First-principles data

Formula  Symmetry  Case  Theory  Shear modulus (Hill average) [GPa]  Young's modulus (Hill average) [GPa]  Highest zone-centre vibration of the computed cell [cm⁻¹]  Poisson's ratio (Hill average)  Longitudinal speed of sound in a polycrystal [km/s]  Transverse speed of sound in a polycrystal [km/s]
rhombohedral CoPdMnNi  R3m  SL with (m, n) = (1, 1)  SevenNet-l3i5 (machine-learned potential)  52.25  140.9  301.5  0.348  4.942  2.387